Task: estimate the rev-vdW-DF2 result for Pb2GeBr6 (space group P-31m, no. 162).
Answer: Hill shear modulus 7.39 GPa, modulus of elasticity (Hill average) 19.24 GPa, elastic constant C11 34.73 GPa, elastic constant C12 12.34 GPa, elastic constant C13 10.09 GPa and elastic constant C33 19.03 GPa

Task: estimate the MACE-MPA-0 (machine-learned potential) result for KAgReBrCl5 (space group P1, no. 1).
Answer: Hill shear modulus 2.73 GPa, modulus of elasticity (Hill average) 7.58 GPa, ω_max(Γ) of the simulation cell 314.3 cm-1, E_mix (ref. KAgReCl6 and KAgReBr6, both P312) 1.120 meV atom⁻¹, Poisson's ratio (Voigt–Reuss–Hill average) 0.386 and longitudinal sound velocity v_l (polycrystalline) 2.067 km/s